Computed values

Compound & Space group & Method & Volume [Å³ per atom] \\
\hline
In$_3$P$_2$As & Cc & GFN1-xTB (tight binding) & 27.0 \\
Cd$_2$FeV$_2$O$_8$ & Cmce & PBE+U & 13.5 \\